Computed values

Task: estimate the HSE06 result for Co2Ag3Al3 (P4/mmm) (under 10 GPa).
Answer: magnetic moment per atom 0.33 μ_B/atom

Task: estimate the HSE06@PBE result for AlGa3P2As2 (Cm) (under 2 GPa).
Answer: calculated electronic band gap 1.95 eV

Q: What does r2SCAN give for Y3CoTe (P21/m)?
A: The shortest Te–neighbor distance in the first coordination shell is 3.166 Å and the distance from tellurium to the furthest atom in its first coordination sphere is 3.295 Å.

Task: estimate the SCAN+rVV10 result for Ga5Al3N4Sb4 (R3m).
Answer: average DOS within approximately ±0.4 eV of the Fermi level 0.245 states/eV per atom

Task: estimate the M06-SX result for C22H12S2 (P21) (under 2 GPa).
Answer: calculated smallest direct gap 2.304 eV

Q: What does OFR2 give for RbTe3 (C2/m) (remark: doubtful: it includes the strain energy of another functional's geometry)?
A: The formation energy per atom is -0.43 eV atom⁻¹.

Task: estimate the LDA result for InS (P63/mmc) (under 4 GPa).
Answer: reciprocal of the direction-averaged inverse hole effective mass 0.357 m_0

Q: What does SevenNet-l3i5 (machine-learned potential) give for Ti5Ru7 (P-3m1) (remark: without LO-TO splitting)?
A: The highest Γ-point phonon frequency is 341 cm^-1.

Q: What does r2SCAN give for BeHgPbSe4 (C2)?
A: The V/N is 27.1 Å³/atom.

Q: What does HSE06+D3 give for ZrPt2S6 (C2/m) ([010] axis strained uniaxially by -1%)?
A: The calculated electronic band gap is 1.88 eV.

Task: estimate the MACE-MPA-0 (machine-learned potential) result for Fe4RhPd2Ni (P4/mmm).
Answer: bulk modulus K 167 GPa

Task: estimate the HSE06 result for Mg4Pd2GaAl (P-6) (remark: doubtful: it includes the strain energy of another functional's geometry).
Answer: formation energy per atom -0.58 eV atom⁻¹

Q: What does HSE12s give for NpNi2Ge2 (I4/mmm) (remark: not the ground state)?
A: The calculated electronic band gap is 0.00 eV.

Task: estimate the DD-PBE0 result for CsRb3P2Br10 (Pmm2) (on the lattice of CsRb3P2Cl10).
Answer: calculated smallest direct gap 3.971 eV

Q: What does PBEsol give for PtGeO (Pca21)?
A: The bulk modulus K is 171 GPa.

Task: estimate the r2SCAN result for Ba4Pd4Li3CdZn4 (R3m).
Answer: V/N 25.0 Å³/atom

Task: estimate the RPA@r2SCAN result for Hf2WS2Se4 (P3m1) (remark: doubtful: it includes the strain energy of another functional's geometry).
Answer: formation energy per atom -1.13 eV atom⁻¹

Task: estimate the HSE06 result for Lu4InGaN2 (P-6m2) (constrained to the Y4InGaN2 lattice).
Answer: average DOS within approximately ±0.2 eV of the Fermi level 0.398 states/eV per atom, Hill shear modulus 57.51 GPa, Young's modulus E in the Hill approximation 136.7 GPa, second-order elastic constant C11 153.0 GPa, second-order elastic constant C12 35.07 GPa and second-order elastic constant C13 33.23 GPa

Q: What does PET-OMat-S (machine-learned potential) give for Sc3CoIn3Ge2 (P-62m)?
A: The V/N is 19.6 Å³/atom.

Q: What does rVV10 give for VMnFeGa (F-43m) (+3.6% strain along the [111] axis, no transverse cell relaxation)?
A: The element-resolved orbital moment for the most magnetic element is 0.033 Bohr magnetons, the strain energy is 16.97 meV atom⁻¹ and the uniaxial normal stress (compression negative) is 11.76 GPa.

Task: estimate the r2SCAN+rVV10 result for Sn4WSe10 (R3m).
Answer: average DOS within approximately ±0.4 eV of the Fermi level 0.208 states/eV per atom

Task: estimate the PBEsol result for CaTiIrAl (P4/nmm) (remark: without LO-TO splitting).
Answer: highest Γ-point phonon frequency 346 cm^-1

Task: estimate the r2SCAN result for InSnSb (I4mm).
Answer: formation energy per atom 0.16 eV atom⁻¹

Task: estimate the PBEsol result for TaMnPd6 (P4/mmm).
Answer: S-wave velocity of the polycrystalline material 2.776 km/s and Debye temperature derived from elastic moduli 377.2 K